Simulation summary

Task: estimate the ωB97M-V/SMD//B3LYP-D4 result for the aqueous cleavage of the Si-O bond of Si(OH)3-OB(OH)3⁻ (a cluster model of borosilicate glass) by acid hydrolysis with H3O⁺ (3 further explicit waters, etchant at 1 mol/L, associative path) (remark: this method missed its lab check).
Answer: ΔGRC relative to isolated reactants (T = 25 °C) -19.3 kJ mol⁻¹, free energy of the Si–O bond-forming transition state TS1 relative to the isolated reactants at 25 °C 37.5 kJ mol⁻¹, ΔG(INT) vs. separated reactants (adduct, 25 °C) 33.2 kJ mol⁻¹, ΔG_TS2 (Si-O breaking + 2 H transfers, T = 25 °C, relative to the free reactants) 45.3 kJ mol⁻¹ and ΔG(separated reactants → product complex) at 25 °C -6.5 kJ mol⁻¹

Q: What does ωB97M-V/SMD//B3LYP-D4 give for the aqueous cleavage of the Al-O bond of Al(OH)2(H2O)-OAl(OH)2(H2O) (a cluster model of Al2O3) by HO2⁻ (keeping its O-O bond) (3 further explicit waters, etchant at 1 mol/L, a path on which the metal first binds the new group) (remark: this method missed its lab check; includes the metal's uptake of water; the metal may hold too few waters; forms with a further bridge, which can be much lower, were left out)?
A: The ΔGRC relative to isolated reactants (T = 25 °C) is -59.7 kJ mol⁻¹, the Gibbs energy change at 25 °C from the separated reactants to the first intermediate (bond uncleaved, metal bearing a new group other than water) is -21.6 kJ mol⁻¹, the ΔG(IM2) relative to isolated reactants (bond unbroken, new metal-bound group other than H₂O, T = 25 °C) is -43.1 kJ mol⁻¹, the Gibbs free energy of TS3 (3 H transfers) relative to the separated reactants at 25 °C is -17.8 kJ mol⁻¹, the G(INT3) − G(separated reactants) at 25 °C with the bond intact and a new non-water group bound to the metal is -57.8 kJ mol⁻¹ and the TS4 Gibbs energy ΔG referenced to the separate reactants at 25 °C (Al–O bond rupture) is -10.6 kJ mol⁻¹.

Q: What does r²SCAN-D4/SMD//B3LYP-D4 give for the aqueous cleavage of the Si-N bond of Si(NH2)3-NHSiH3 (a cluster model of silicon nitride) by acetic acid (3 additional explicit water molecules, 1 M etchant, associative mechanism) (remark: this method missed its lab check)?
A: The ΔGRC relative to isolated reactants (T = 25 °C) is 0.6 kJ mol⁻¹, the ΔG‡(TS1) vs. separated reactants (Si–O formation + H transfer, 25 °C) is 30.6 kJ mol⁻¹, the ΔG for forming the first intermediate, an adduct, from the separate reactants at 25 °C is -17.5 kJ mol⁻¹, the relative Gibbs energy of TS2 (2 H transfers, 25 °C, separated reactants = 0) is -4.2 kJ mol⁻¹, the Gibbs free energy of the second intermediate (adduct) relative to the separated reactants at 25 °C is -51.2 kJ mol⁻¹ and the free-energy change at 25 °C on going from the isolated reactants to the third transition state (formation of the Si-O bond) is -0.4 kJ mol⁻¹.

Task: estimate the ωB97M-V/SMD//B3LYP-D4 result for the aqueous cleavage of the Si-C bond of Si(OSiH3)3-CH3 (a cluster model of a low-k organosilicate) by F⁻ (3 further explicit waters, etchant at 1 mol/L, associative path) (remark: this method missed its lab check).
Answer: ΔGRC relative to isolated reactants (T = 25 °C) 43.1 kJ mol⁻¹, free energy of the Si–F bond-forming transition state TS1 relative to the isolated reactants at 25 °C 54.9 kJ mol⁻¹, ΔG(INT) vs. separated reactants (adduct, 25 °C) 47.0 kJ mol⁻¹, Gibbs energy of the second transition state relative to the separated reactants (Si-O forms, Si-C breaks and H transfer, 25 °C) 188.1 kJ/mol and ΔG(separated reactants → product complex) at 25 °C -60.5 kJ mol⁻¹

Task: estimate the LC-ωPBE-D3(BJ)/SMD//B3LYP-D4 result for water-induced Ge–H bond rupture in Ge(SiH3)3–H, a cluster model for SiGe, in aqueous solution (microsolvated by 3 additional waters, in pure water, direct adduct-free channel) (remark: this method missed its lab check).
Answer: ΔGRC relative to isolated reactants (T = 25 °C) 18.1 kJ mol⁻¹, free energy barrier measured from the isolated reactants at 25 °C for forming Ge–O and breaking Ge–H with H transfer 199.3 kJ mol⁻¹ and ΔG(separated reactants → product complex) at 25 °C 37.2 kJ mol⁻¹

Task: estimate the r²SCAN-D4/SMD//B3LYP-D4 result for the aqueous cleavage of the Si-H bond of Si(GeH3)2(OH)-H (a cluster model of SiGe) by water (3 further explicit waters, in pure water, associative path) (remark: this method missed its lab check).
Answer: ΔGRC relative to isolated reactants (T = 25 °C) 7.6 kJ mol⁻¹, ΔG(INT) vs. separated reactants (adduct, 25 °C) 77.6 kJ mol⁻¹, ΔG(separated reactants → TS2) for Si–H bond cleavage with transfer of H at 25 °C 81.9 kJ mol⁻¹ and ΔG(separated reactants → product complex) at 25 °C -66.3 kJ mol⁻¹

Task: estimate the LC-ωPBE-D3(BJ)/SMD//B3LYP-D4 result for aqueous Ge-O scission with the HF/H3O⁺ pair as the etchant (GeCl2(OH)-OGeH3 cluster for GeO2) (associative route in 1 M pre-associated etchant with 3 extra explicit solvent waters) (remark: this method missed its lab check).
Answer: ΔGRC relative to isolated reactants (T = 25 °C) 29.5 kJ mol⁻¹, ΔG‡(TS1) vs. separated reactants (Ge–F formation + H transfer, 25 °C) 47.0 kJ mol⁻¹, ΔG for forming the first intermediate, an adduct, from the separate reactants at 25 °C 36.1 kJ mol⁻¹, Gibbs free energy of the second intermediate (adduct) relative to the separated reactants at 25 °C 19.6 kJ mol⁻¹ and ΔG(separated reactants → product complex) at 25 °C 25.4 kJ mol⁻¹

Task: estimate the PBE0-D3(BJ)/SMD//B3LYP-D4 result for the Si–N bond-breaking step in wet etching of silicon nitride by aqueous OH⁻ (Si(OH)-NH at one corner of a Si4(NH)6 cage cluster, H at the others) (3 additional explicit water molecules, 1 M etchant, associative mechanism) (remark: this method missed its lab check).
Answer: ΔGRC relative to isolated reactants (T = 25 °C) -13.9 kJ mol⁻¹, ΔG‡(TS1) vs. separated reactants (Si–O formation + H transfer, 25 °C) 49.6 kJ mol⁻¹, ΔG(INT) vs. separated reactants (adduct, 25 °C) 22.2 kJ mol⁻¹, ΔG_TS2 (Si-N breaking + 2 H transfers, T = 25 °C, relative to the free reactants) 30.8 kJ mol⁻¹ and ΔG(separated reactants → product complex) at 25 °C -97.5 kJ mol⁻¹

Q: What does LC-ωPBE-D3(BJ)/SMD//B3LYP-D4 give for the cleavage of the Si–N bond by aqueous F⁻ in the Si(NH2)3-NHSi(CH3)3 cluster model of SiCN (3 additional explicit water molecules, 1 M etchant, associative mechanism) (remark: this method missed its lab check)?
A: The ΔGRC relative to isolated reactants (T = 25 °C) is 29.4 kJ mol⁻¹, the free energy of the Si–F bond-forming transition state TS1 relative to the isolated reactants at 25 °C is 79.7 kJ mol⁻¹, the ΔG for forming the first intermediate, an adduct, from the separate reactants at 25 °C is 60.0 kJ mol⁻¹, the G(TS2) − G(separated reactants) for H transfer at 25 °C is 80.8 kJ mol⁻¹, the Gibbs free energy of the second intermediate (adduct) relative to the separated reactants at 25 °C is 72.3 kJ mol⁻¹ and the Gibbs free energy of TS3 (Si-N bond cleavage) relative to the separated reactants at 25 °C is 88.3 kJ mol⁻¹.

Q: What does PBE0-D3(BJ)/SMD//B3LYP-D4 give for the aqueous cleavage of the Si-O bond of Si(OH)2-O in the ring Si(OH)2O(SiH2O)4 (a cluster model of SiO2) by H3PO4 (3 additional explicit water molecules, 1 M etchant, associative mechanism) (remark: this method missed its lab check)?
A: The ΔGRC relative to isolated reactants (T = 25 °C) is 4.6 kJ mol⁻¹, the ΔG for forming the first intermediate, an adduct, from the separate reactants at 25 °C is 47.8 kJ mol⁻¹, the G(TS2) − G(separated reactants) for H transfer at 25 °C is 64.0 kJ mol⁻¹, the Gibbs free energy of the second intermediate (adduct) relative to the separated reactants at 25 °C is 60.8 kJ mol⁻¹, the Gibbs free energy of TS3 (Si-O bond cleavage) relative to the separated reactants at 25 °C is 65.0 kJ mol⁻¹ and the ΔG(separated reactants → product complex) at 25 °C is 13.5 kJ mol⁻¹.

Task: estimate the ωB97M-V/C-PCM//B3LYP-D4 result for Ge–Ge bond scission by OH⁻ in water for the germanium model cluster GeH2F–GeH3 (3 additional explicit water molecules, 1 M etchant, associative mechanism) (remark: this method missed its lab check).
Answer: ΔGRC relative to isolated reactants (T = 25 °C) 44.3 kJ mol⁻¹, ΔG for forming the first intermediate, an adduct, from the separate reactants at 25 °C -14.2 kJ mol⁻¹, G(INT2) − G(separated reactants) at 25 °C (bond broken, new group on the center) 49.5 kJ mol⁻¹, ΔG(TS3, H transfer) vs. separated reactants at 25 °C 63.2 kJ mol⁻¹ and ΔG(separated reactants → product complex) at 25 °C -23.4 kJ mol⁻¹

Q: What does PBE0-D3(BJ)/SMD//B3LYP-D4 give for the aqueous cleavage of the Si-O bond of Si(CH2Cl)(OH)2-OSiH3 (a cluster model of a low-k film or a silane's monolayer) by OH⁻ (3 additional explicit water molecules, 1 M etchant, associative mechanism) (remark: this method missed its lab check)?
A: The ΔGRC relative to isolated reactants (T = 25 °C) is -13.7 kJ mol⁻¹, the ΔG‡(TS1) vs. separated reactants (Si–O formation + H transfer, 25 °C) is 45.9 kJ mol⁻¹, the ΔG(INT) vs. separated reactants (adduct, 25 °C) is 14.1 kJ mol⁻¹, the ΔG(isolated reactants → transition state 2) for cleavage of the Si–O bond at 25 °C is 34.5 kJ mol⁻¹ and the ΔG(separated reactants → product complex) at 25 °C is -19.2 kJ mol⁻¹.

Q: What does LC-ωPBE-D3(BJ)/SMD//B3LYP-D4 give for HF2⁻-induced Si–Si cleavage of SiH2(SiH3)-SiH3 in water (cluster model for Si) (3 additional explicit water molecules, 1 M etchant, associative mechanism) (remark: this method missed its lab check)?
A: The ΔGRC relative to isolated reactants (T = 25 °C) is 30.1 kJ mol⁻¹, the Gibbs free energy of the first transition state (Si-F bond formation and 2 H transfers) relative to the separated reactants at 25 °C is 77.3 kJ mol⁻¹, the ΔG for forming the first intermediate, an adduct, from the separate reactants at 25 °C is 72.5 kJ mol⁻¹, the G(INT2) − G(separated reactants) at 25 °C (bond broken, new group on the center) is 122.4 kJ mol⁻¹, the INT3 free energy at 25 °C referenced to infinitely separated reactants (after bond scission, with a new group on the reaction center) is 120.7 kJ mol⁻¹ and the free energy of TS4 (2 hydrogen transfers) relative to the isolated reactants at 25 °C is 117.0 kJ mol⁻¹.

Q: What does PBE0-D3(BJ)/SMD//B3LYP-D4 give for the HF-aided breaking of the Si-Br bond of SiH3-Br by H2O under aqueous conditions (3 additional explicit water molecules, 1 M etchant, associative mechanism) (remark: this method missed its lab check)?
A: The ΔGRC relative to isolated reactants (T = 25 °C) is 29.3 kJ mol⁻¹, the ΔG(INT) vs. separated reactants (adduct, 25 °C) is 14.3 kJ mol⁻¹, the ΔG_TS2 (Si-Br breaking + 2 H transfers, T = 25 °C, relative to the free reactants) is 14.3 kJ mol⁻¹ and the ΔG(separated reactants → product complex) at 25 °C is -12.2 kJ mol⁻¹.

Q: What does LC-ωPBE-D3(BJ)/SMD//B3LYP-D4 give for the aqueous cleavage of the Ga-O bond of Ga(OH)2(H2O)-OGa(OH)2(H2O) (a cluster model of Ga2O3) by water (helped by NH3) (3 further explicit waters, etchant at 1 mol/L, hydrolysis) (remark: this method missed its lab check; includes the metal's uptake of water; the metal may hold too few waters; forms with a further bridge, which can be much lower, were left out)?
A: The ΔGRC relative to isolated reactants (T = 25 °C) is -24.7 kJ mol⁻¹, the ΔG‡ (Ga–O cleavage, 25 °C, vs. separated reactants) is 9.3 kJ mol⁻¹ and the ΔG(separated reactants → product complex) at 25 °C is -13.3 kJ mol⁻¹.

Q: What does DLPNO-CCSD(T)/CBS//B3LYP-D4 plus ωB97M-V/SMD solvation give for the aqueous cleavage of the Si-Si bond of Si(SiH3)(PH2)(OH)-SiH3 (a cluster model of silicon with phosphorus) by water (associative mechanism, in pure water, 3 extra water molecules treated explicitly) (remark: this method missed its lab check)?
A: The ΔGRC relative to isolated reactants (T = 25 °C) is 17.2 kJ mol⁻¹, the ΔG(INT) vs. separated reactants (adduct, 25 °C) is 109.0 kJ mol⁻¹, the ΔG‡ of TS2 for Si–Si scission with 2 H transfers at 25 °C, measured from the separated reactants is 122.5 kJ mol⁻¹ and the ΔG(separated reactants → product complex) at 25 °C is -71.8 kJ mol⁻¹.

Task: estimate the PBE0-D3(BJ)/SMD//B3LYP-D4 result for HF2⁻-induced Si–Si cleavage of Si(SiH3)2F-SiH3 in water (cluster model for Si) (3 additional explicit water molecules, 1 M etchant, associative mechanism) (remark: this method missed its lab check).
Answer: ΔGRC relative to isolated reactants (T = 25 °C) 24.9 kJ mol⁻¹, ΔG(INT) vs. separated reactants (adduct, 25 °C) 23.6 kJ mol⁻¹, Gibbs energy of the second transition state relative to the separated reactants (Si-F forms, Si-Si breaks and 2 H transfers, 25 °C) 87.0 kJ/mol and ΔG(separated reactants → product complex) at 25 °C -70.0 kJ mol⁻¹

Task: estimate the ωB97M-V/C-PCM//B3LYP-D4 result for NH2O⁻ attack on cluster-modeled low-k organosilicate (Si(OSiH3)2(CH3)-OSiH3) in water with Si-O bond rupture (3 additional explicit water molecules, 1 M etchant, associative mechanism) (remark: this method missed its lab check).
Answer: ΔGRC relative to isolated reactants (T = 25 °C) 41.8 kJ mol⁻¹, free energy of the Si–O bond-forming transition state TS1 relative to the isolated reactants at 25 °C 47.1 kJ mol⁻¹, ΔG(INT) vs. separated reactants (adduct, 25 °C) 3.4 kJ mol⁻¹, ΔG(isolated reactants → transition state 2) for cleavage of the Si–O bond at 25 °C 45.0 kJ mol⁻¹ and ΔG(separated reactants → product complex) at 25 °C 7.1 kJ mol⁻¹

Q: What does ωB97M-V/C-PCM//B3LYP-D4 give for the aqueous cleavage of the Si-N bond of Si(NH2)2F-NHSiH3 (a cluster model of silicon nitride) by water (helped by NH3) (3 further explicit waters, etchant at 1 mol/L, associative path) (remark: this method missed its lab check)?
A: The ΔGRC relative to isolated reactants (T = 25 °C) is 37.2 kJ mol⁻¹, the ΔG‡(TS1) vs. separated reactants (Si–O formation + H transfer, 25 °C) is 57.0 kJ mol⁻¹, the ΔG for forming the first intermediate, an adduct, from the separate reactants at 25 °C is 30.4 kJ mol⁻¹, the Gibbs free energy of the second intermediate (adduct) relative to the separated reactants at 25 °C is -14.7 kJ mol⁻¹, the Int3 adduct free energy vs. free reactants (25 °C) is 13.8 kJ mol⁻¹ and the free energy of the H-transfer transition state TS4 relative to the isolated reactants at 25 °C is 45.8 kJ mol⁻¹.

Task: estimate the ωB97M-V/C-PCM//B3LYP-D4 result for the aqueous cleavage of the Al-N bond of Al(OH)2(H2O)-NHAl(OH)2(H2O) (a cluster model of AlN) by HF (3 further explicit waters, etchant at 1 mol/L, a path on which the metal first binds the new group) (remark: this method missed its lab check; includes the metal's uptake of water; the metal may hold too few waters; forms with a further bridge, which can be much lower, were left out).
Answer: ΔGRC relative to isolated reactants (T = 25 °C) -3.3 kJ mol⁻¹, ΔG‡(TS1) vs. separated reactants (Al–F formation + H transfer, 25 °C) 9.7 kJ mol⁻¹, Gibbs energy with respect to the infinitely separated reactants of the intermediate with the bond intact and a new group other than water coordinated to the metal at 25 °C -50.2 kJ mol⁻¹, ΔG(isolated reactants → transition state 2) for cleavage of the Al–N bond at 25 °C -10.4 kJ mol⁻¹ and ΔG(separated reactants → product complex) at 25 °C -84.1 kJ mol⁻¹

Task: estimate the ωB97M-V/SMD//B3LYP-D4 result for the aqueous Si(SiH3)3–Cl + F⁻ reaction (Si–Cl scission, cluster model of Si after halogen etching) (2 additional explicit water molecules, 1 M etchant, associative mechanism) (remark: this method missed its lab check).
Answer: ΔGRC relative to isolated reactants (T = 25 °C) 25.1 kJ mol⁻¹, ΔG(INT) vs. separated reactants (adduct, 25 °C) -40.0 kJ mol⁻¹ and ΔG(separated reactants → product complex) at 25 °C -51.9 kJ mol⁻¹

Task: estimate the LC-ωPBE-D3(BJ)/SMD//B3LYP-D4 result for the aqueous cleavage of the Si-N bond of Si(NH2)3-N(SiH3)2 (a cluster model of silicon nitride) by HF with H3PO4 (3 further explicit waters, etchant at 1 mol/L, its parts already together, associative path) (remark: this method missed its lab check).
Answer: ΔGRC relative to isolated reactants (T = 25 °C) -9.6 kJ mol⁻¹, free energy of the Si–F bond-forming transition state TS1 relative to the isolated reactants at 25 °C 1.1 kJ mol⁻¹, ΔG for forming the first intermediate, an adduct, from the separate reactants at 25 °C -56.1 kJ mol⁻¹, Gibbs free energy of the second intermediate (adduct) relative to the separated reactants at 25 °C -76.9 kJ mol⁻¹, G(TS3) − G(separated reactants) at 25 °C for forming the Si–O bond with 2 H transfers -34.2 kJ mol⁻¹ and Int3 adduct free energy vs. free reactants (25 °C) -142.0 kJ mol⁻¹

Task: estimate the ωB97M-V/SMD//B3LYP-D4 result for oxidation by aqueous peracetic acid (PAA) of the Si-H bond in silicon modeled as a Si(SiH3)2(OH)-H cluster (microsolvated by 3 additional H2O, c(etchant) = 1 mol/L, oxidation in multiple steps) (remark: this method missed its lab check).
Answer: ΔGRC relative to isolated reactants (T = 25 °C) 16.6 kJ mol⁻¹, free energy of the Si–O bond-forming transition state TS1 relative to the isolated reactants at 25 °C 83.1 kJ mol⁻¹, ΔG for forming the first intermediate, an adduct, from the separate reactants at 25 °C 67.9 kJ mol⁻¹, relative Gibbs energy of TS2 (2 H transfers, 25 °C, separated reactants = 0) 68.8 kJ mol⁻¹, Gibbs free energy of the second intermediate (adduct) relative to the separated reactants at 25 °C 30.2 kJ mol⁻¹ and Gibbs energy of the third transition state relative to the separated reactants (H-O forms, Si-H breaks, O-O breaks and 3 H transfers, 25 °C) 97.9 kJ/mol

Task: estimate the PBE0-D3(BJ)/SMD//B3LYP-D4 result for the aqueous cleavage of the Si-O bond of SiF3-OSO2OH (a cluster model of SiO2 in sulfuric acid) by water (associative mechanism, in pure water, 3 extra water molecules treated explicitly) (remark: this method missed its lab check).
Answer: ΔGRC relative to isolated reactants (T = 25 °C) -59.1 kJ mol⁻¹, free energy of the Si–O bond-forming transition state TS1 relative to the isolated reactants at 25 °C -47.6 kJ mol⁻¹, ΔG for forming the first intermediate, an adduct, from the separate reactants at 25 °C -59.9 kJ mol⁻¹, G(TS2) − G(separated reactants) for H transfer at 25 °C -48.7 kJ mol⁻¹, Gibbs free energy of the second intermediate (adduct) relative to the separated reactants at 25 °C -74.8 kJ mol⁻¹ and Gibbs free energy of TS3 (Si-O bond cleavage) relative to the separated reactants at 25 °C -57.8 kJ mol⁻¹

Task: estimate the ωB97M-V/SMD//B3LYP-D4 result for hydrolytic Si–N scission by liquid H2O in a Si(NHSiH3)2(NH2)-NHSiH3 cluster representing silicon nitride (associative mechanism, in pure water, 3 extra water molecules treated explicitly) (remark: this method missed its lab check).
Answer: ΔGRC relative to isolated reactants (T = 25 °C) 11.3 kJ mol⁻¹, free energy of the Si–O bond-forming transition state TS1 relative to the isolated reactants at 25 °C 85.8 kJ mol⁻¹, ΔG for forming the first intermediate, an adduct, from the separate reactants at 25 °C 0.5 kJ mol⁻¹, relative Gibbs energy of TS2 (2 H transfers, 25 °C, separated reactants = 0) 54.0 kJ mol⁻¹, Gibbs free energy of the second intermediate (adduct) relative to the separated reactants at 25 °C 25.7 kJ mol⁻¹ and ΔG(separated reactants → product complex) at 25 °C -29.9 kJ mol⁻¹

Q: What does PBE0-D3(BJ)/SMD//B3LYP-D4 give for Si–N bond cleavage by H2O in the hydrogen-rich nitride or polysilazane cluster model SiH3-NHSiH3 in aqueous solution (associative mechanism, in pure water, 3 extra water molecules treated explicitly) (remark: this method missed its lab check)?
A: The ΔGRC relative to isolated reactants (T = 25 °C) is 17.9 kJ mol⁻¹, the Gibbs free energy of the first transition state (Si-O bond formation and 4 H transfers) relative to the separated reactants at 25 °C is 88.2 kJ mol⁻¹, the ΔG for forming the first intermediate, an adduct, from the separate reactants at 25 °C is 9.9 kJ mol⁻¹, the relative free energy of TS2 at 25 °C (Si-O bond formation, separated reactants taken as zero) is 90.0 kJ mol⁻¹, the Gibbs free energy of the second intermediate (adduct) relative to the separated reactants at 25 °C is 73.3 kJ mol⁻¹ and the ΔG(separated reactants → product complex) at 25 °C is -7.4 kJ mol⁻¹.

Q: What does ωB97M-V/SMD//B3LYP-D4 give for the aqueous cleavage of the Si-Br bond of Si(SiH3)3-Br (a cluster model of silicon after a halogen's etch) by HO2⁻ (keeping its O-O bond) (3 additional explicit water molecules, 1 M etchant, associative mechanism) (remark: this method missed its lab check)?
A: The ΔGRC relative to isolated reactants (T = 25 °C) is 30.9 kJ mol⁻¹, the ΔG(INT) vs. separated reactants (adduct, 25 °C) is -4.4 kJ mol⁻¹, the free energy of the second transition state (Si–Br bond breaking and hydrogen transfer) with respect to the isolated reactants at 25 °C is 4.1 kJ mol⁻¹ and the ΔG(separated reactants → product complex) at 25 °C is -68.3 kJ mol⁻¹.

Task: estimate the ωB97M-V/C-PCM//B3LYP-D4 result for the aqueous cleavage of the Al-O bond of Al(OH)2(H2O)-OSi(OH)3 (a cluster model of a silicate of Al) by two HF (3 extra explicit H2O, [preassociated etchant] = 1 M, via initial coordination of the entering group to the metal) (remark: this method missed its lab check; includes the metal's uptake of water; the metal may hold too few waters; forms with a further bridge, which can be much lower, were left out).
Answer: ΔGRC relative to isolated reactants (T = 25 °C) -27.1 kJ mol⁻¹, ΔG‡(TS1) vs. separated reactants (Al–F formation + H transfer, 25 °C) 2.8 kJ mol⁻¹, Gibbs energy change at 25 °C from the separated reactants to the first intermediate (bond uncleaved, metal bearing a new group other than water) -67.9 kJ mol⁻¹, relative free energy of TS2 at 25 °C (Al-F bond formation, separated reactants taken as zero) -35.4 kJ mol⁻¹, ΔG(IM2) relative to isolated reactants (bond unbroken, new metal-bound group other than H₂O, T = 25 °C) -106.5 kJ mol⁻¹ and Gibbs free energy of TS3 (2 H transfers) relative to the separated reactants at 25 °C -60.7 kJ mol⁻¹

Q: What does r²SCAN-D4/SMD//B3LYP-D4 give for the hydrolytic cleavage in water, aided by HF, of the silicon–fluorine bond of fluorinated SiO2 modeled as a Si(OSiH3)2(OH)–F cluster (3 additional explicit water molecules, 1 M etchant, associative mechanism) (remark: this method missed its lab check)?
A: The ΔGRC relative to isolated reactants (T = 25 °C) is 21.3 kJ mol⁻¹, the free energy of the Si–O bond-forming transition state TS1 relative to the isolated reactants at 25 °C is 50.8 kJ mol⁻¹, the ΔG for forming the first intermediate, an adduct, from the separate reactants at 25 °C is 33.9 kJ mol⁻¹, the Gibbs free energy of the second intermediate (adduct) relative to the separated reactants at 25 °C is 49.8 kJ mol⁻¹, the Gibbs energy ΔG at 25 °C of transition state 3 (silicon–fluorine bond cleavage accompanied by hydrogen transfer) referenced to infinitely separated reactants is 67.8 kJ mol⁻¹ and the ΔG(separated reactants → product complex) at 25 °C is 27.3 kJ mol⁻¹.

Q: What does DLPNO-CCSD(T)/CBS//B3LYP-D4 plus ωB97M-V/SMD solvation give for Ge–Ge bond scission by OH⁻ in water for the germanium model cluster GeH2(GeH3)–GeH3 (direct reaction in 1 M etchant without forming an adduct, 3 extra explicit solvent waters) (remark: this method missed its lab check)?
A: The ΔGRC relative to isolated reactants (T = 25 °C) is 35.0 kJ mol⁻¹, the G(intermediate) − G(separated reactants) at 25 °C (bond broken, new group on the center) is 88.3 kJ mol⁻¹, the G(TS2) − G(separated reactants) for H transfer at 25 °C is 112.3 kJ mol⁻¹ and the ΔG(separated reactants → product complex) at 25 °C is 39.1 kJ mol⁻¹.

Task: estimate the PBE0-D3(BJ)/SMD//B3LYP-D4 result for H3PO4 attack on a Ga(OH)F(H2O)-OGa(OH)2(H2O) cluster representing Ga2O3 with Ga–O bond rupture in aqueous medium (3 added explicit waters, c(etchant) = 1 mol/L, via initial addition of the new group to the metal) (remark: this method missed its lab check; includes the metal's uptake of water; the metal may hold too few waters; forms with a further bridge, which can be much lower, were left out).
Answer: ΔGRC relative to isolated reactants (T = 25 °C) -17.9 kJ mol⁻¹, ΔG‡(TS1) vs. separated reactants (Ga–O formation + H transfer, 25 °C) 3.1 kJ mol⁻¹, Gibbs energy with respect to the infinitely separated reactants of the intermediate with the bond intact and a new group other than water coordinated to the metal at 25 °C -52.7 kJ mol⁻¹, ΔG(isolated reactants → transition state 2) for cleavage of the Ga–O bond at 25 °C -9.2 kJ mol⁻¹ and ΔG(separated reactants → product complex) at 25 °C -27.6 kJ mol⁻¹

Q: What does LC-ωPBE-D3(BJ)/SMD//B3LYP-D4 give for HF attack on a SiF3-OSi(OH)2F cluster representing SiO2 with Si–O bond rupture in aqueous medium (3 additional explicit water molecules, 1 M etchant, associative mechanism) (remark: this method missed its lab check)?
A: The ΔGRC relative to isolated reactants (T = 25 °C) is 19.0 kJ mol⁻¹, the ΔG‡(TS1) vs. separated reactants (Si–F formation + H transfer, 25 °C) is 24.0 kJ mol⁻¹, the ΔG for forming the first intermediate, an adduct, from the separate reactants at 25 °C is -6.5 kJ mol⁻¹, the Gibbs free energy of TS2 (Si–O bond formation with H transfer) relative to the separated reactants at 25 °C is 12.3 kJ mol⁻¹, the Gibbs free energy of the second intermediate (adduct) relative to the separated reactants at 25 °C is 5.8 kJ mol⁻¹ and the Int3 adduct free energy vs. free reactants (25 °C) is -2.6 kJ mol⁻¹.